Computed values

formula; case; functional; CBM effective mass [mₑ]
α-NaS; -3% strain along the [1-100] axis, no transverse cell relaxation; PBE; 0.38